DD-PBE0 on HSE06 geometries gives a Ca_Al-Ti_Al pair in wurtzite AlN (charge -1, spin 1/2, about Cs symmetry, nucleus: Al with 4 N at 1.84 to 1.90 Å, 3.16 Å from the atom with the most spin, mean of 2 alike) (remark: the isotropic part lacks core polarization) an isotropic ²⁷Al hyperfine coupling a of 9.56 MHz and an axial ²⁷Al hyperfine coupling b (A∥ = a + 2b) of 0.98 MHz.
hybrid DFT (HSE06) gives a Ga_Al-La_Al pair in corundum (Al₂O₃) (charge +1, spin 1/2, about C1 symmetry, nucleus: Al with 6 O at 1.79 to 2.04 Å, 2.0 Å from the atom with the most spin) (remark: the isotropic part lacks core polarization) an isotropic ²⁷Al hyperfine coupling a of -12.5 MHz and an axial ²⁷Al hyperfine coupling b (A∥ = a + 2b) of 0.63 MHz.